First-principles data

MgCs2Po2 (space group Ibam, orthorhombic)
functional: r2SCAN+rVV10
effective hole mass along the crystallographic c axis: 0.95 m₀
m*h,b: 1.2 m₀
hole mass along the a-axis: 2.6 m₀

V5CdRb4O15Cl (space group P4, tetragonal)
functional: r2SCAN
elastic constant C11: 106 GPa
elastic constant C12: 49.8 GPa
elastic constant C13: 25.0 GPa
elastic constant C33: 29.5 GPa
elastic constant C44: 16.0 GPa
elastic constant C66: 29.5 GPa